First-principles data

1. Na$_2$AcSbTe$_4$ [P2/m, no. 10], $\mathrm{P_{Te}}$ center (next to 2 Ac, 3 Na and 1 Sb), substitution level 1/16: HSE06 (remark: doubtful: it includes the strain energy of another functional's geometry) substitution energy 2.02 eV
2. Y3Ag2PdSi2Ge [Amm2]: PBEsol formation energy from the elements -0.79 eV per atom
3. PdNiGe [P4/nmm, no. 129], $\mathrm{As_{Ni}}$ center, substitution level 1/8: PBEsol substitution energy 3.12 eV
4. In$_4$Al$_3$AsSb$_6$ [P1, no. 1], $\mathrm{V_{Sb}}^{×}$ center (site 2 of 6), 28-atom supercell, referenced to the pure elements: LDA (remark: doubtful: it includes the strain energy of another functional's geometry) ΔE$_f$ 3.01 eV